Calculated properties

We ran HSE on Au₃GaSb₂ (space group #139) (cell parameters taken from Au₃InSb₂) and found that its DOS within ~0.2 eV of EF is 0.299 states/eV per atom.